DFT results

ordered Cd0.625Hg0.375S (P3m1), -1% biaxial strain in the (0001) plane by PET-MAD-S 1.6+D3(BJ) (machine-learned potential) → volume 25.0 Å³ per atom
Ca2Ge2SeTe3 (Pm) by rev-vdW-DF2 → volume 29.1 Å³ per atom